DFT (r2SCAN) predicts that tetragonal (P42/nmc) HfO2 with Sc on 6.25% of the cation sites and compensating vacancies on 1.56% of the O sites (clamped to the polar phase's (111) plane at -3% biaxial strain, in its own lowest orientation, one quasi-random Hf30Sc2O63 cell) (remark: the same calculation in r2SCAN+rVV10 missed its lab check; the tetragonal cell is distorted, and is tetragonal only on average) has an energy relative to the polar Pca21 film of -33.4 meV per formula unit.

r2SCAN on r2SCAN+rVV10 geometries predicts that a Ge atom (in F2Ge; bonded to 2 F, and to 2 O of the surface) of the adsorbed product of the step O-H* + O-GeF3* → (O)2GeF2* + HF (earlier: GeF4 binds at O-H and loses F as HF) on amorphous SiO2 with 4.1 OH per nm² (coverage 0.69 per nm²) (remark: one small patch, and a learned potential made the glass; the surface is metastable, as it has a lower form; the product may have lower forms) has a Bader charge of Ge (ground state) of 2.63 e, a Bader charge of Ge (with the core hole, counting its charge) of 2.99 e and an adsorbate's gain of Bader electrons with the core hole (which overstates the charge transfer) of 0.40.

HSE06-D3(BJ)//r2SCAN+rVV10 predicts that the etch step *W + *OH + HCl(g) → *W-Cl + H2O(g) (HCl turning OH into H2O; once the site has reacted with 1 HCl) on unmodified (001) face of monoclinic-phase WO$_3$ (cell area 1.08 nm²) (remark: not checked against measurements) has an adsorption energy before reaction (negative if bound) of -0.54 eV, a reaction energy (from the separated reactants to the separated products) of 1.51 eV and a reaction energy (from the separated reactants to the adsorbed products, before desorption) of -0.60 eV.

ωB97X-D3(BJ) predicts that the gas-phase adduct of Al(C$_2$H$_5$)F$_2$ with HF preceding protonolysis to AlF$_3$ and C$_2$H$_6$ (in the singlet electronic state) has a Al-C distance (bond that the reaction breaks) of 1.93 Å, a Al-C Mayer bond order (bond that the reaction breaks) of 1.07, a H-F distance (bond that the reaction breaks) of 0.95 Å, a H-F Mayer bond order (bond that the reaction breaks) of 0.86, a Al-F distance (bond that the reaction forms) of 2.06 Å and a Al-F Mayer bond order (bond that the reaction forms) of 0.35.

RPBE on rescaled r2SCAN geometries gives the He interstitial ($\mathrm{He_{i}}$) in platinum [Fm$\bar{3}$m, No. 225] (p(He) = 1 bar, compound formation neglected) (remark: not checked against measurements; run without spin, though r2SCAN would give the crystal moments) a log10 of the solubility in He atoms per host atom (100 °C) of -73.7, a log10 of the solubility in He atoms per host atom (400 °C) of -43.3 and a log10 of the solubility in He atoms per host atom (800 °C) of -29.2.

DD-RSH-CAM predicts that Pt incorporated on the Pb sublattice (PtPb) in rocksalt lead(II) selenide [Fm$\bar{3}$m, No. 225] has a distance from the Pt atom to its nearest neighbour, Se (charge 0) of 2.51 Å and a displacement of the Pt atom from the lattice site (charge 0) of 0.00 Å.

optB86b-vdW on r2SCAN geometries predicts that Hf on Si's site in Ti3SiC2 [P63/mmc] (remark: not checked against measurements) has a solution energy (against bulk Hf and bulk Si) of 1.63 eV.

PBEsol ΔSCF on r2SCAN+rVV10 geometries gives an N atom (in H3N2; bonded to H and N, and to In of the surface) of the adsorbed product of the step N2H4 → NHNH2* + H* (N2H4 dissociates at a bond to H) on clean (110)-oriented InAs surface (at a coverage of 0.64/nm²) (remark: not checked against measurements; the product may have lower forms) a core-level N 1s binding-energy shift (relative to N bonded to 2 H and N in gaseous N2H4) of -3.38 eV.

harmonic transition-state theory on r2SCAN+rVV10//rev-vdW-DF2 gives the Si$_2$Cl$_6$* → SiCl$_2$SiCl$_3$* + Cl* step on NiSi$_2$(111) with Si termination and 7.8 Cl per nm² preadsorbed (A = 1.15 nm²) (remark: the same calculation in rev-vdW-DF2 missed its lab check on clean surfaces' barriers; the surface itself rearranges; the layer rearranges into a higher form than its reference, and a lower one may exist; the saddle is mainly another motion than the bond's breaking; may be too fast, as any rise to the separated fragments isn't counted) a log10 of the forward rate constant in s⁻¹ (200 °C) of -23.2, a log10 of the forward rate constant in s⁻¹ (300 °C) of -17.0, a log10 of the forward rate constant in s⁻¹ (400 °C) of -12.6 and a log10 of the reaction probability per collision from the gas (300 °C, if the layer doesn't block it) of -31.1.

hybrid DFT (HSE06) gives the Zr_Mo+O_S complex, two substituents on neighbouring sites, in isolated free-standing monolayer 2H-MoS$_2$ (remark: such values missed their lab check) a transition level above valence band (+1/0) of -0.05 eV, a transition level below conduction band (+1/0) of 2.27 eV, a transition level relative to the vacuum level (+1/0) of -6.43 eV, a transition level above valence band (0/-1) of 0.91 eV, a transition level below conduction band (0/-1) of 1.31 eV and a transition level relative to the vacuum level (0/-1) of -5.46 eV.

hybrid DFT (HSE06) gives the vanadium interstitial in germanium (lowest-energy configuration for each charge state) (remark: a doubtful electronic state) a transition level above the valence band top at a hydrostatic volume change of -1.5% (+2/+1) of 0.322 eV, a transition level above the valence band top at a hydrostatic volume change of +1.5% (+2/+1) of 0.346 eV, a transition level above the valence band top at -2% biaxial strain in the (001) plane in the most favourable orientation (+2/+1) of 0.173 eV, a transition level above the valence band top at +2% biaxial strain in the (001) plane in the most favourable orientation (+2/+1) of 0.148 eV, a transition level above the valence band top at -1% strain under uniaxial stress along [110] in the most favourable orientation (+2/+1) of 0.255 eV and a transition level above the valence band top at +1% strain under uniaxial stress along [110] in the most favourable orientation (+2/+1) of 0.289 eV.

HSE06 on r2SCAN geometries gives an O atom (bonded to 1 Ga and 2 Zn at 1.88 to 2.05 Å) in non-crystalline Ga-Zn oxide of metal composition Ga:Zn = 2:1 (pristine, quenched model 4) (remark: such values missed their lab check; a learned potential made the glass) a quadrupole coupling C_Q of ¹⁷O of -3.05 MHz.

G0W0@ωB97X-D3(BJ)//ωB97X-D3(BJ) gives gaseous NiCl2(tmeda) (name: dichloro(tetramethylethylenediamine)nickel) (remark: not checked against measurements) a binding energy of occupied level 43 (counted from the highest, with levels of like energy grouped) of 23.5 eV, a binding energy of occupied level 44 (counted from the highest, with levels of like energy grouped) of 23.6 eV, a binding energy of occupied level 45 (counted from the highest, with levels of like energy grouped) of 25.1 eV, a binding energy of occupied level 46 (counted from the highest, with levels of like energy grouped) of 29.4 eV and a binding energy of occupied level 47 (counted from the highest, with levels of like energy grouped) of 30.1 eV.

DFT (PBEsol) predicts that single-layer AlGaS$_2$Se with the α-In$_2$Se$_3$ structure, layer sequence S–Al–Se–Ga–S from the bottom (reversed form (fourfold metal above) on the polar form's lattice, polar form being the one with its fourfold metal below) (remark: not checked against measurements) has an energy relative to the polar form of -399.70 meV per 5-atom cell and an electrostatic potential step (vacuum above minus below) of 1.702 V.

PBEsol ΔSCF on r2SCAN+rVV10 geometries gives a C atom (in CH3; bonded to 3 H, and to Ga of the surface) of reacted GaMe3 (split into C2H6Ga (on O) and CH3 (on Ga)) on bare β-Ga2O3(010) (coverage 0.73 per nm²) (remark: not checked against measurements; the surface is metastable, as it has a lower form; other products may be lower) a core-level C 1s binding-energy shift (relative to C bonded to 3 H and Ga in gaseous GaMe3) of -0.43 eV.

LAK on r2SCAN geometries predicts that a Ga atom (bonded to 4 O; 2.22 Å from the defect) at interstitial H (charge -1; as H on metal; nearest metals Ga at 1.6 Å, Ga at 2.2 Å, Ga at 2.6 Å, In at 2.8 Å and Ga at 3.1 Å) in non-crystalline In-Ga oxide of metal composition In:Ga = 1:2 (remark: such values missed their lab check; a learned potential made the glass; usually not the lowest form at this charge) has a quadrupole coupling C_Q of ⁷¹Ga of -29.2 MHz.

PBEsol on r2SCAN geometries predicts that Ca incorporated on the W sublattice (CaW) in tungsten semicarbide [P$\bar{3}$1m, No. 162] (remark: not checked against measurements) has a solution energy (against bulk Ca and bulk W) of 1.20 eV.

CCSD(T)//ωB97X-D3(BJ) predicts that Ti(CH$_3$)Cl$_3$ + AlI$_3$ → Ti(CH$_3$)Cl$_2$I + AlClI$_2$ (gas-phase ligand exchange) (remark: not checked against measurements) has a reaction enthalpy at 298 K of -0.4 kJ/mol.

hybrid DFT (HSE06) gives the Au interstitial ($\mathrm{Au_{i}}$) in Al$_4$Sb$_3$As [P$\bar{4}$3m, No. 215] (atomically ordered alloy) (remark: a lower state may be missing; spin-orbit coupling matters here, and is left out; less sure for a partly filled d or f shell; a charge may not be stable; this method missed its lab check) a transition level above valence band (+1/0) of 1.07 eV, a transition level below conduction band (+1/0) of 0.35 eV, a transition level above valence band (0/-1) of 1.12 eV and a transition level below conduction band (0/-1) of 0.31 eV.

r2SCAN with HSE06 band edges gives interstitial Pd in Dy2O3 [Ia-3] (with the pure elements as reservoirs) (remark: a lower state may be missing; the guest's 4f shell is frozen; not checked against measurements) a formation energy with Fermi level in mid gap of 3.38 eV and a most stable charge with Fermi level in mid gap of 1 e.

DFT (r2SCAN) gives the Os interstitial ($\mathrm{Os_{i}}$) in trinickel silicide [Pm$\bar{3}$m, No. 221] (remark: not checked against measurements; it pushes an atom of Ni off its site) a solution energy (against bulk Os) of 4.87 eV.

DFT (PBEsol) predicts that the band of the Al-O stretch of OH bonded to two Al (mixed with the bend of OH bonded to two Al; 3 modes per cell) at the reacting site after the step O-H* + MoCl5 → O-MoCl4* + HCl on hydroxylated α-Al$_2$O$_3$(0001) (15.3 bridging OH/nm²) (simulation cell of 1.4 nm²) (remark: not checked against measurements; the product may have lower forms; less sure, as it couples to atoms that were held) has an infrared intensity (per cell, field normal to the surface) of 20 km/mol.

transition-state theory on RPBE//r2SCAN+rVV10 predicts that the reaction SiH3CH3(g) + H* → SiH2CH3* + H2(g) (exchange with a surface group; the two bonds swap partners) at a surface Sn atom next to Ge on H-covered Ge(001)-2×1 (2.56 nm² cell) (remark: not checked against measurements; a lower path may exist) has a log10 of the rate of crossing the barrier in s⁻¹ (from the gas at 1 Torr, per free site, 300 °C) of -17.9, a log10 of the rate of crossing the barrier in s⁻¹ (from the gas at 1 Torr, per free site, 400 °C) of -14.8 and a log10 of the rate of crossing the barrier in s⁻¹ (from the gas at 1 Torr, per free site, 500 °C) of -12.5.

r2SCAN on HSE06 geometries predicts that Bi on Si's site next to Pt on Si's site in diamond cubic Si [Fd-3m] (charge 0, spin 1/2, about Cs symmetry, nucleus: Si with 4 Si at 2.35 to 2.36 Å, 5.6 Å from the atom with the most spin) (remark: the ground state is unsure) has a net spin on the atom (in its Voronoi cell) of 0.031 electrons.

rev-vdW-DF2 predicts that the reaction SiH$_2$Cl$_2$* → SiHCl$_2$* + H* on Ni-terminated δ-Ni$_2$Si(100) (axes b < a < c) precovered with 5.7 Cl per nm² (A = 1.05 nm²) (remark: this method missed its lab check on clean surfaces' barriers; the layer rearranges into a higher form than its reference, and a lower one may exist) has an activation barrier from the adsorbed reactant of 0.34 eV and a reverse activation barrier from the separately adsorbed products of 0.53 eV.

r2SCAN+rVV10 predicts that the reaction O-AlMe2* + H2O → O-AlMe(OH)* + CH4 (co-reactant's ligand exchange; following O-H* + AlMe3 → O-AlMe2* + CH4; the grafted Al is bonded to two O and one OH of the surface) on monoclinic HfO$_2$(001) bearing 7.6 bridging OH per nm² (hydroxylated) (simulation cell of area 1.06 nm²) has a zero-point correction to the activation barrier (from the adsorbed state) of -0.14 eV, a zero-point correction to the transition-state energy (relative to the separated reactants) of 0.00 eV, a zero-point correction to the adsorption energy before reaction of 0.14 eV and a zero-point correction to the reaction energy (from the separated reactants to the separated products) of 0.05 eV.

HSE06 on r2SCAN geometries gives a Zn atom (bonded to 4 O; 3.05 Å from the defect) at an O vacancy holding one H (charge +1; as H on metal; the missing O was bonded to 2 In and 2 Zn; nearest metals Zn at 1.7 Å, In at 2.0 Å, In at 2.6 Å, Zn at 2.8 Å and Zn at 3.0 Å) in amorphous In-Ga-Zn oxide (In:Ga:Zn = 5:1:6) (remark: such values missed their lab check; a learned potential made the glass) a quadrupole coupling C_Q of ⁶⁷Zn of 13.6 MHz.

LAK on r2SCAN geometries predicts that an O atom (bonded to 2 In and 1 Ga; 3.73 Å from the defect) at interstitial H (charge -1; as a hydroxyl; nearest metals Ga at 2.2 Å, Zn at 2.3 Å, In at 2.4 Å, In at 3.0 Å and In at 3.0 Å) in non-crystalline In–Ga–Zn oxide with [In]:[Ga]:[Zn] = 2:1:1 (remark: such values missed their lab check; a learned potential made the glass; it may ionize in a larger cell; metals trap two of the electrons, and in HSE06 such forms are almost never as stable as charge +1) has a quadrupole coupling C_Q of ¹⁷O of 3.40 MHz.

DFT (r2SCAN) predicts that the C vacancy (V_C) near the SiO$_2$/4H-SiC(11$\bar{2}$0) interface (2.3 Å into the 4H-SiC from interface 1, at a site bonded to 4 Si, Fermi level at the VBM of 4H-SiC, against graphite) (remark: one site in one model; involves a charge that breaks a bond of the interface's own; not checked against measurements) has a formation energy (charge -1) of 4.79 eV and a formation energy (charge -2) of 7.52 eV.

ωB97M-V/SMD//B3LYP-D4 predicts that the fourth transition state in the aqueous cleavage of the Zr-O bond of ZrF3-OZr(OH)3 (a cluster model of ZrO2) by H3PO4 (3 further explicit waters, etchant at 1 mol/L, a path on which the metal first binds the new group; at this point: Zr-O breaks) has a Zr-O Wiberg bond order (bond to the leaving group) of 0.10.

ωB97X-D3(BJ) gives an intermediate of the gas-phase ligand exchange Mo(CH2CHCH2)Cp(CO)2 + AlI3 → MoCpI(CO)2 + Al(CH2CHCH2)I2 (singlet, with both the old and the new bonds) an entropy at 298 K and 1 bar relative to the separated reactants of -186.2 J/(mol K) and a total Hirshfeld charge on the first reactant's atoms of 0.20 e.

HSE06 on r2SCAN geometries gives a Ga atom (bonded to 5 O at 1.92 to 1.96 Å) in non-crystalline In-Ga oxide of metal composition In:Ga = 1:5 (pristine, quenched model 7) (remark: such values missed their lab check; a learned potential made the glass) a quadrupole coupling C_Q of ⁷¹Ga of 19.2 MHz.